First-principles data

Task: estimate the r²SCAN+rVV10 result for a Si interstitial defect in ordered GeSe0.25S0.75 in P-1 (ordered phase of the alloy).
Answer: QTAIM charge of the Si atom with the defect in the +4 charge state 2.54 e, QTAIM charge of the Si atom with the defect in the +2 charge state 1.90 e and QTAIM charge of the Si atom with the defect in the -2 charge state 0.65 e

Task: estimate the r²SCAN+rVV10 result for a neutral Si atom on In's site in clean (110)-oriented InAs surface (1.57 nm² supercell).
Answer: q_Bader(Si), first atomic layer 0.79 e, Bader charge of Si in the second atomic layer 1.14 e, QTAIM charge of the Si atom in the third atomic layer 1.07 e, Bader charge of the Si atom in the fourth atomic layer 1.00 e and q_Bader(Si), sixth atomic layer 0.97 e